{"formula": "Ni3Zr3Sb4", "sg": "I-43d", "case": "V_Ni[0], 40-atom cell, from the pure elements", "xc": "r2SCAN", "defect formation energy [eV]": 1.2}